Q: What does r2SCAN give for LiCuAl5 in P4/mmm?
A: The energy of formation is -0.11 eV per atom.